Computed values

orthorhombic Ti6Mn3TlCd2 [Cmmm, No. 65] was studied in r2SCAN meta-GGA, where its formation energy per atom equals -0.09 eV atom⁻¹. rhombohedral PbGe4 [R3m, No. 160] was studied in DFT (PBEsol), where its formation energy per atom equals 0.17 eV atom⁻¹. Within HSE06 hybrid DFT, orthorhombic BaIr2B2 [Fddd, No. 70] is found to have a formation energy per atom of -0.60 eV atom⁻¹. cubic ZnGa2 [Fm-3m, No. 225] was studied in r²SCAN+rVV10, where its formation energy per atom equals 0.05 eV atom⁻¹. tetragonal Li2In [I4/mmm, No. 139] was studied in rSCAN, where its formation energy per atom equals -0.33 eV atom⁻¹. orthorhombic Nb6CuAg3 [Amm2, No. 38] was studied in AM05 (remark: doubtful: it includes the strain energy of another functional's geometry), where its formation energy per atom equals 0.10 eV atom⁻¹. monoclinic CaPbGa2O5 [Cm, No. 8] was studied in WC (remark: doubtful: it includes the strain energy of another functional's geometry), where its formation energy per atom equals -1.91 eV atom⁻¹. Ba5CaSr3Mg3 [Cmm2] was studied in SG4, where its formation energy per atom equals -0.02 eV atom⁻¹. Within HSE06+D3(BJ), trigonal TiPtS4 [P-3m1, No. 164] is found to have a formation energy per atom of -1.05 eV atom⁻¹. orthorhombic Na2Al2Po3Te [Fmm2, No. 42] was studied in DFT (PBEsol), where its formation energy per atom equals -0.49 eV atom⁻¹. Within HSE06 hybrid DFT, Zr2Tl [I4/mmm] is found to have a formation energy per atom of -0.16 eV atom⁻¹. Within MS-PBEl, HfMoSi2C4 [P3m1] is found to have a formation energy per atom of 0.10 eV atom⁻¹. hexagonal Ti2S [P63/mmc, No. 194] was studied in SCAN, where its formation energy per atom equals -1.11 eV atom⁻¹. orthorhombic Ag2SbOF5 [Imm2, No. 44] was studied in r²SCAN+D3(BJ) (remark: doubtful: it includes the strain energy of another functional's geometry), where its formation energy per atom equals -1.70 eV atom⁻¹. Within DFT-LDA, tetragonal InGaS2 [I4/mcm, No. 140] is found to have a formation energy per atom of -0.72 eV atom⁻¹. Within rSCAN, tetragonal Sr3PtO4 [I4/mmm, No. 139] (remark: doubtful: it includes the strain energy of another functional's geometry) is found to have a formation energy per atom of -2.34 eV atom⁻¹. orthorhombic InScO3 [Imma, No. 74] was studied in HSE06 hybrid DFT, where its formation energy per atom equals -2.55 eV atom⁻¹. LiLaTe2 [R-3m] was studied in PBEsol+D3, where its formation energy per atom equals -1.38 eV atom⁻¹. Within r2SCAN meta-GGA, rhombohedral Zn2Ga2O5 [R3m, No. 160] is found to have a formation energy per atom of -1.84 eV atom⁻¹. tetragonal MoRh6Ga [P4/mmm, No. 123] was studied in r2SCAN meta-GGA, where its formation energy per atom equals -0.33 eV atom⁻¹. MgNi2O3 [C2/m] was studied in RPA@r²SCAN (remark: doubtful: it includes the strain energy of another functional's geometry), where its formation energy per atom equals -1.76 eV atom⁻¹. Within DFT (PBEsol), hexagonal Mg4PtZnGe2 [P-6m2, No. 187] is found to have a formation energy per atom of -0.26 eV atom⁻¹. Within MACE-MPA-0 (machine-learned potential), tetragonal GdSnS [P4/nmm, No. 129] is found to have a formation energy per atom of -1.08 eV atom⁻¹. hexagonal NaNbTe2 [P-6m2, No. 187] was studied in r2SCAN meta-GGA, where its formation energy per atom equals -0.73 eV atom⁻¹. Within AM05, CdHg4S2Se3 [Imm2] (remark: doubtful: it includes the strain energy of another functional's geometry) is found to have a formation energy per atom of -0.26 eV atom⁻¹. cubic MgCuP [F-43m, No. 216] was studied in PBEsol+D3(BJ), where its formation energy per atom equals -0.37 eV atom⁻¹. Within SCAN, ZrNiCuAl [F-43m] (remark: doubtful: it includes the strain energy of another functional's geometry) is found to have a formation energy per atom of -0.59 eV atom⁻¹. tetragonal Rb2AgF5 [P4/mmm, No. 123] was studied in DFT (PBEsol), where its formation energy per atom equals -1.96 eV atom⁻¹. Within MACE-MPA-0 (machine-learned potential), monoclinic CaSrSb2As2 [Pm, No. 6] is found to have a formation energy per atom of -0.70 eV atom⁻¹. rhombohedral GeSi6C7 [R3m, No. 160] was studied in r2SCAN meta-GGA, where its formation energy per atom equals -0.25 eV atom⁻¹. Mg2ScPd [F-43m] was studied in r²SCAN+SOC, where its formation energy per atom equals -0.41 eV atom⁻¹. tetragonal YTi2Fe3 [P4/mmm, No. 123] was studied in DFT-LDA, where its formation energy per atom equals -0.25 eV atom⁻¹.